Simulation summary

When the reaction Mo(NH3)(PF3)* → Mo(NH3)* + PF3* on Mo/N-terminated β-Mo2N(001) is calculated with r²SCAN+rVV10//rev-vdW-DF2 (remark: this method puts whole depositions too far uphill), the surface reaction energy ΔE, each adsorbate in its own cell is -0.11 eV.
We ran DFT (LDA) on Ruddlesden-Popper-type Sr4Hf3O10 (monodomain P21/c phase under (001) epitaxial strain of +2%, referred to ideal Ruddlesden-Popper axes a ≤ b, fixed-strain response at 0 K) (remark: not checked against measurements; the Ruddlesden-Popper cell can't hold tilts that may lower it) and found that its avg. static dielectric constant κ is 30.4, its static dielectric constant εs normal to the film plane is 17.8, its a-axis static dielectric constant is 36.8, its total (electronic + ionic) dielectric constant along b is 36.8 and its c-axis static dielectric constant is 17.8.
We ran DFT-r2SCAN on an O atom (bonded to 2 In and 1 Ga; 3.04 Å from the defect) at an O vacancy (charge 0; the missing O was bonded to 3 In and 1 Ga; nearest metals Ga at 1.5 Å, In at 2.0 Å, In at 2.4 Å, In at 2.5 Å and Ga at 3.5 Å) in amorphous In-Ga mixed oxide with a molar In-to-Ga ratio of 1:1 (remark: not checked against measurements; a learned potential made the glass; with the core hole its sign may differ) and found that its initial-state O 1s core-level binding energy shift relative to the O average in the defect-free film is -0.20 eV and its O 1s binding energy shift in the initial-state approximation, relative to the same atom without the defect is -0.15 eV.
When one H2 molecule in amorphous As2Se3 (at one cell's bottleneck, centred 2.39 Å from the nearest atom of the undisturbed glass, closest contact H to Se 2.46 Å) is calculated with r²SCAN on r²SCAN+rVV10 geometries (remark: not checked against measurements; a learned potential made the glass; a lower path may be missing; the top is approximate, as no saddle converged), the overall permeation barrier along the optimal minimum-energy path (MEP) through the glass, referenced to the isolated gas species is 0.54 eV and the percolation barrier for diffusion through the glass, measured from the deepest site is 0.57 eV.
When Sn on Hf's site next to interstitial O in monoclinic HfO2 (P21/c) (charge -1, spin 1/2, about C1 symmetry, nucleus: O with 1 O at 2.04 Å and 3 Hf at 2.08 to 2.20 Å, 2.04 Å from the atom with the most spin) is calculated with PBEsol on HSE06 geometries (remark: this charge is never the stable one), the a_iso(¹⁷O) is -35.2 MHz, the ¹⁷O anisotropic HFCC A_aniso (A∥ = A_iso + 2A_aniso) is -60.3 MHz, the CQ(¹⁷O) is -3.83 MHz and the net spin within the atom's Voronoi cell is 0.372 electrons.
When interstitial Cr in bixbyite In2O3 (Ia-3) (in the lowest form on its migration path) is calculated with DFT-HSE06 (remark: depends on the cell's size; a rival form or path lies close; not checked against measurements), the relaxation volume for q = +3, EF at the VBM is 10.2 Å^3 and the V_rel (q = +3, EF = CBM) is 28.0 Å^3.
When a Si atom (bonded to 3 H and Si, and to O of the surface) of intact adsorbed Si2H6 on pristine monoclinic ZrO2(-111) (adsorption density 0.75 nm⁻²) is calculated with HSE06 ΔSCF on r²SCAN+rVV10 geometries (remark: its lab check passed, but had no case like this; at best metastable, as a reacted form is lower), the binding energy Eb of the silicon 2p3/2 level with respect to the vacuum level of the surface without adsorbates (calibrated to one measured line) is 105.69 eV.
When Mg_Sc in ScSi(010) (Sc-terminated, top-plane site) (c < a < b setting) is calculated with rev-vdW-DF2, the vertical position of Mg above the clean surface's outermost atoms is -0.04 Å, the off-center displacement of Mg is 0.04 Å, the Mg–Si NN distance is 2.75 Å, the Mg–Sc NN distance is 3.16 Å, the AIM atomic charge q_Mg is 1.44 e and the maximum host-atom displacement Δr_max is 0.04 Å.